First-principles data

KMgBiBr6 (P312) | LAK | heat of formation -1.53 eV per atom
Ca2Cu3 (Immm, #71) | HSE (remark: doubtful: it includes the strain energy of another functional's geometry) | heat of formation -0.09 eV per atom
ZnPb2Br5Cl (Cm, #8) | PBEsol+D3(BJ) (remark: doubtful: it includes the strain energy of another functional's geometry) | heat of formation -1.08 eV per atom
CsSrInI6 (P312, #149) | vdW-DF3-opt2 (remark: doubtful: it relaxed to a cell whose proportions differ from the given one's by over 8%) | heat of formation -1.42 eV per atom